First-principles data

HSE06@PBE gives a sheet of ordered In$_{0.5}$Ga$_{0.5}$Se (P6$_3$mc) (2 layers) (remark: doubtful) an ionization potential of 6.1 eV.
DFT-LDA predicts that a Sn-on-Al substitution (SnAl) (next to 8 Al, 2 W and 2 Zr) in Al6 W1 Zr1 (C2/m) (under +1% of biaxial strain in the (001) plane ({101} on the underlying tetragonal axes), 2.78% Sn) has a density of states within about 0.4 eV of the Fermi level of 0.316 states/eV per atom.